DFT results

1. ThTiSi3 (thorium titanium silicide) (P63/mmc): r²SCAN mean ε2 over 800–2500 nm (interband only, no Drude term) 26